| Formula | Space group | System | Method | Remark | Result |
|---|---|---|---|---|---|
| gas-phase dissociative electron attachment e⁻ + GeMe2(vinyl) → GeMe(vinyl)⁻ + CH3 | - | - | B2GP-PLYP-D3(BJ)//ωB97X-D3(BJ) | not checked against measurements | 0 K thermochemical threshold energy 1.25 eV |
| bare Mo(110) | - | inhibitor layer of imidazole (bound by imidazole → C3H3N2* + ½ H2), 1.54 nm² cell | rev-vdW-DF2//r2SCAN+rVV10 | r2SCAN+rVV10 missed its lab check on layers' densities and losses | incremental reaction energy per molecule from 3.9 to 4.6 molecules per nm² -1.13 eV; incremental reaction energy per molecule from 4.6 to 5.2 molecules per nm² -1.12 eV; incremental reaction energy per molecule from 5.2 to 5.9 molecules per nm² -0.52 eV; incremental reaction energy per molecule from 5.9 to 6.5 molecules per nm² 0.50 eV |
| diamond cubic Si | Fd-3m | S on Si's site next to a vacancy of Si, charge +1, spin 1/2, about Cs symmetry | r2SCAN on HSE06 geometries | - | integrated spin density summed over all S sites 0.01 electrons; integrated spin density summed over all Si sites 0.99 electrons |
| amorphous InGaZnO4 (cooled at 270 K/ps) | - | Zn atom (neighbours O at 1.88, 1.96, 2.00 and 2.00 Å; nearest metal In at 3.07 Å; 2.68 Å from the defect) at interstitial H (charge 0; as H on metal; nearest metals Zn at 1.8 Å, Ga at 2.0 Å, Zn at 2.7 Å, In at 3.1 Å and Ga at 3.1 Å) | HSE06 on r2SCAN geometries | a learned potential made the glass; the structure isn't a minimum in HSE06; this form is never the stable one in HSE06 | s-like net spin within the atom's PAW radius -0.002 electrons; p component of the local spin magnetization in the PAW sphere -0.002 electrons; on-site d spin population (PAW sphere) 0.000 electrons |
| thermal ALD of CoAl on Al/Co-terminated CoAl(110) from Co(Me-amd)2, then AlH(CH3)2 | - | doses: 10 Pa for 2 s then 100 Pa for 10 s, with 5 s purges, Me-amd: N,N'-dimethylacetamidinate | a mean-field microkinetic model on r2SCAN+rVV10//rev-vdW-DF2 (worse than guessing on published processes) | this model missed its lab check; the model has no sink for the precursor's carbon, so any that stays limits growth; the precursor may be bound too weakly, as this method favours another spin; the slab's lower magnetic state isn't used; the cycles deposit an excess of the co-reactant's metal, with solid C favoured; the co-reactant alone keeps depositing its own metal | net number of Al atoms deposited per unit area per cycle at 300 °C 70 atoms/nm²; net number of Co atoms deposited per unit area per cycle at 300 °C 0.00 atoms/nm²; net number of Al atoms deposited per unit area per cycle at 400 °C 3900 atoms/nm²; net number of Co atoms deposited per unit area per cycle at 400 °C 0.00 atoms/nm² |
| fcc aluminum (111) surface with 8.1 oxygen atoms per square nanometer, deposited at random sites and annealed | - | mean of 2 samples, 111 Å² surface cell | r2SCAN + Boltzmann transport | this method missed its lab check | diffuse scattering fraction 1 - p (0 for specular scattering) 0.913; (ρ − ρ_bulk)·d per surface of a thick film 8.64 μΩ cm nm |
| the gas-phase reaction HfCp2Cl2 + Si(OH)(NH2)3 → Hf(OSi(NH2)3)CpCl2 + CpH | - | second reactant: a molecular model of a silanol on nitride; surface modeled: silicon nitride | r2SCAN-D4//ωB97X-D3(BJ) | not checked against measurements; another of the model's groups binds in the highest saddle, which may lie too low | activation enthalpy at 298 K relative to the separated reactants on the singlet surface 15.3 kJ/mol |
| α-cristobalite SiO2(101) with 4.9 single silanols per nm² | - | reaction O-InMe2* + O → O-InMe(CH2)* + OH (hydrogen abstraction by a radical; following O-H* + InMe3 → O-InMe2* + CH4; the grafted In is bonded to one O and one OH of the surface), 1.63 nm² cell | r2SCAN+rVV10 | not checked against measurements; no other adsorption site was searched | pre-reaction adsorption energy (negative = energetically favorable) -0.44 eV |
| the gas-phase dissociative ionization e⁻ + ReH → Re⁺ + H + 2 e⁻ | - | - | PBE0-D3(BJ)//ωB97X-D3(BJ) | not checked against measurements | 0 K thermochemical threshold energy 9.68 eV |
| one Al atom on defect-free freestanding single-layer 1H-NbS2 | - | - | RPBE on rev-vdW-DF2 geometries | not checked against measurements | out-of-plane migration barrier through the layer from the landing site 2.75 eV |
| beta-silicon nitride | - | germanium substitutional on silicon adjacent to a vacancy on the nitrogen sublattice, on the N site with 3 Si neighbours at a mean 1.73 Å, net spin 0 μB at charge +1 and 1 μB at charge 0, in a metastable form at charge +1 | HSE06 + one-dimensional multiphonon theory | such values missed their lab check badly, and real capture can be far faster | hole capture cross-section σp at 300 K via direct multiphonon emission, defect charge q = 0 before capture 1.4e-20 cm²; hole capture cross-section σp at 150 K via direct multiphonon emission, defect charge q = 0 before capture 6.2e-21 cm²; hole capture cross-section σp at 450 K via direct multiphonon emission, defect charge q = 0 before capture 4.6e-20 cm²; nonradiative hole capture coefficient at 300 K, direct multiphonon emission, for a centre initially in charge state 0 1.7e-13 cm³/s; Ea(σp) near 300 K, q = 0 before capture 0.06 eV |
| hydrogen–copper neutral-atom pair in isolation | - | lowest electronic state found | scalar-relativistic r2SCAN | - | HOMO level at 0.6 Å separation -6.23 eV; HOMO level at 0.7 Å separation -6.18 eV; HOMO level at 0.8 Å separation -6.10 eV; HOMO level at 0.9 Å separation -6.00 eV; HOMO level at 1 Å separation -5.89 eV; HOMO level at 1.1 Å separation -5.78 eV |
| gas-phase reaction [RhCl(CO)2]2 → 2 RhCl(CO)2 | - | - | CCSD(T)//PBE0-D3(BJ) | not checked against measurements | ΔH_diss at 298 K 252.6 kJ/mol |
| CHF2OCH2 + H⁺ + 2e⁻ channel in the electron ionization of gas-phase CHF2OCH3 | - | parent molecule: difluoromethyl methyl ether | B2GP-PLYP-D3(BJ)//ωB97X-D3(BJ) | this method's mean absolute error is over its lab check's limit | 0 K thermochemical threshold energy 17.74 eV |
| rutile TiO2 supercell (8 formula units) containing 1 oxygen vacancy and 2 Al substituting for Ti | - | lowest arrangement found, (001) film at +2% biaxial strain, space group Cm, the ideal rutile cell's axes a ≤ b | DFT (LDA) | not checked against measurements; undoped rutile TiO2 comes out much too soft; includes local shifts around the defects | mean polar off-centring of titanium along the a axis 0.045 Å; b component of the average Ti polar displacement 0.045 Å; mean Ti polar displacement ⟨uc⟩ 0.039 Å; polarization estimated from nominal ionic charges 13.7 μC/cm² |
| single K adatom on a free-standing h-BN monolayer containing a single N vacancy | - | at the transition state for passing through | r2SCAN+rVV10 | - | energy penalty for distorting the sheet 7.80 eV |
| ferroelectric orthorhombic zirconium dioxide | - | niobium substitutional on zirconium | DD-RSH-CAM | this method missed its lab check on levels | free-to-bound emission linewidth at 300 K (hole capture in charge state 0) 0.72 eV |
| 3C-silicon carbide | F-43m | germanium substitutional on silicon, neutral, 1e20 defects/cm³ | r2SCAN + T-matrix and Boltzmann transport | this method missed its lab check | mean defect scattering rate of 2 THz phonons 0.20 ns⁻¹; mean defect scattering rate of 3 THz phonons 1.4 ns⁻¹; mean defect scattering rate of 4 THz phonons 7.1 ns⁻¹; mean defect scattering rate of 6 THz phonons 180 ns⁻¹; mean defect scattering rate of 8 THz phonons 110 ns⁻¹; mean defect scattering rate of 12 THz phonons 51 ns⁻¹ |
| (100) crystal plane of beta-phase ZrF4, as a surface | - | reaction Zr* + 4 F* + PMe3(g) → Zr vacancy + ZrF4(PMe3)(g) at a top Zr atom (originally bonded to 6 F), 1.54 nm² cell | ωB97M-V//r2SCAN+rVV10 | not checked against measurements | overall reaction energy per removed atom 2.63 eV |
| the aqueous cleavage of the Ge-H bond of GeH(GeH3)2-H (a cluster model of germanium) by F⁻ | - | 1 further explicit water, etchant at 1 mol/L, direct path with no adduct | B3LYP-D4/C-PCM | this method missed its lab check; with so few waters the separated reactants lie too high, so the etchant seems too reactive; ωB97M-V's barriers for Ge and SiGe are far above those from measured etch rates | Gibbs free energy increase at 25 °C between the two points that define the ωB97M-V barrier 153.3 kJ/mol |
| zinc-blende SiGe | F-43m | phosphorus substitutional on germanium adjacent to a vacancy on the silicon sublattice, an ordered alloy, charge -1, spin 1, about C3v symmetry, nucleus: Ge with 4 Si at 2.40 to 2.42 Å, 4.12 Å from the atom with the most spin, mean of 6 alike | hybrid DFT (HSE06) | the ground state is unsure; the isotropic part lacks core polarization | ⁷³Ge Fermi contact hyperfine interaction -4.96 MHz; anisotropic ⁷³Ge hyperfine coupling constant b (A∥ = a + 2b) -0.94 MHz |
| bare Ru(0001) | - | reaction RuO4 → RuO3* + O* at a full inhibitor layer of (dimethylamino)trimethylsilane (bound by SiMe3(NMe2) → SiC5H14N* + ½ H2; 1.9 per nm²), less one molecule per cell,, 1.57 nm² cell, gas at 10 Pa | transition-state theory on r2SCAN+rVV10 | not checked against measurements; an unconfirmed saddle; with estimated vibrations | base-10 logarithm of the per-site net rate in s⁻¹ at 150 °C, assuming no competing reactions 4.3; base-10 logarithm of the per-site net rate in s⁻¹ at 250 °C, assuming no competing reactions 4.3; base-10 logarithm of the per-site net rate in s⁻¹ at 350 °C, assuming no competing reactions 4.2 |
| gas-phase reaction TiCl3(OiPr) → TiCl3(OH) + propene | - | - | transition-state theory on ωB97M-V//PBE0-D3(BJ) | not checked against measurements | log10 of the high-pressure-limit rate constant in s⁻¹ at 200 °C -7.7; log10 of the high-pressure-limit rate constant in s⁻¹ at 300 °C -3.9; log10 of the high-pressure-limit rate constant in s⁻¹ at 400 °C -1.2 |
| aqueous-phase complex formation step [SnCl(H2O)3]⁺ + Cl⁻ ⇄ [SnCl2(H2O)2] + H2O | - | - | PBE0-D3(BJ)/SMD//B3LYP-D4 with no outer waters | the same calculation in ωB97M-V/SMD missed its lab check; the method's mean absolute error on like measurements is 8.8 log units | log10 of the complex formation constant at 25 °C 10.7 |